Calculated properties

At the binary-encounter-Bethe (BEB) theory on Hartree-Fock orbitals with an ωB97M-V threshold level, gaseous RuF5 (name: ruthenium pentafluoride) (remark: not checked against measurements; its ionization threshold is unsure) shows a Maxwellian electron-impact ionization rate coefficient at T_e = 2 eV of 8.1e-18 m³/s, a Maxwellian electron-impact ionization rate coefficient at T_e = 3 eV of 1.7e-16 m³/s, a Maxwellian electron-impact ionization rate coefficient at T_e = 5 eV of 2.5e-15 m³/s and a Maxwellian electron-impact ionization rate coefficient at T_e = 10 eV of 2.5e-14 m³/s.
At the binary-encounter-Bethe (BEB) theory on Hartree-Fock orbitals with an ωB97M-V threshold level, gaseous VCl4 (name: vanadium tetrachloride) (remark: not checked against measurements; its ionization threshold is unsure) shows a Maxwellian electron-impact ionization rate coefficient at T_e = 2 eV of 1.7e-16 m³/s, a Maxwellian electron-impact ionization rate coefficient at T_e = 3 eV of 1.9e-15 m³/s, a Maxwellian electron-impact ionization rate coefficient at T_e = 5 eV of 1.5e-14 m³/s and a Maxwellian electron-impact ionization rate coefficient at T_e = 10 eV of 9.1e-14 m³/s.
According to binary-encounter-Bethe (BEB) theory on G0W0 levels//ωB97X-D3(BJ), gaseous Si(CF3)F (name: fluoro(trifluoromethyl)silicon) (remark: not checked against measurements) has a Maxwellian electron-impact ionization rate coefficient at T_e = 2 eV of 9.1e-17 m³/s, a Maxwellian electron-impact ionization rate coefficient at T_e = 3 eV of 8.5e-16 m³/s, a Maxwellian electron-impact ionization rate coefficient at T_e = 5 eV of 6.8e-15 m³/s and a Maxwellian electron-impact ionization rate coefficient at T_e = 10 eV of 4.4e-14 m³/s.
According to binary-encounter-Bethe (BEB) theory on G0W0 levels//ωB97X-D3(BJ), gaseous S(OH) (name: hydroxosulfur) (remark: not checked against measurements) has a Maxwellian electron-impact ionization rate coefficient at T_e = 2 eV of 2e-16 m³/s, a Maxwellian electron-impact ionization rate coefficient at T_e = 3 eV of 1.4e-15 m³/s, a Maxwellian electron-impact ionization rate coefficient at T_e = 5 eV of 8.5e-15 m³/s and a Maxwellian electron-impact ionization rate coefficient at T_e = 10 eV of 4.1e-14 m³/s.
According to binary-encounter-Bethe (BEB) theory on G0W0 levels//ωB97X-D3(BJ), gaseous ReOCl3 (name: trichlorooxorhenium) (remark: not checked against measurements) has a Maxwellian electron-impact ionization rate coefficient at T_e = 2 eV of 3.2e-16 m³/s, a Maxwellian electron-impact ionization rate coefficient at T_e = 3 eV of 2.9e-15 m³/s, a Maxwellian electron-impact ionization rate coefficient at T_e = 5 eV of 2e-14 m³/s and a Maxwellian electron-impact ionization rate coefficient at T_e = 10 eV of 1.1e-13 m³/s.
At the binary-encounter-Bethe (BEB) theory on G0W0 levels//ωB97X-D3(BJ) level, gaseous GeHBr2 (name: dibromogermyl radical) (remark: not checked against measurements) shows a Maxwellian electron-impact ionization rate coefficient at T_e = 2 eV of 4.7e-16 m³/s, a Maxwellian electron-impact ionization rate coefficient at T_e = 3 eV of 3.7e-15 m³/s, a Maxwellian electron-impact ionization rate coefficient at T_e = 5 eV of 2.3e-14 m³/s and a Maxwellian electron-impact ionization rate coefficient at T_e = 10 eV of 1.1e-13 m³/s.
At the binary-encounter-Bethe (BEB) theory on Hartree-Fock orbitals with an ωB97M-V threshold level, gaseous Mg(vinyl)2 (name: divinylmagnesium) (remark: not checked against measurements) shows a Maxwellian electron-impact ionization rate coefficient at T_e = 2 eV of 6.6e-16 m³/s.
According to binary-encounter-Bethe (BEB) theory on G0W0 levels//ωB97X-D3(BJ), gaseous AlH3(NHMe2) (name: (dimethylamine)trihydridoaluminium) (remark: not checked against measurements) has a Maxwellian electron-impact ionization rate coefficient at T_e = 2 eV of 3.9e-16 m³/s, a Maxwellian electron-impact ionization rate coefficient at T_e = 3 eV of 3.1e-15 m³/s, a Maxwellian electron-impact ionization rate coefficient at T_e = 5 eV of 1.9e-14 m³/s and a Maxwellian electron-impact ionization rate coefficient at T_e = 10 eV of 9.7e-14 m³/s.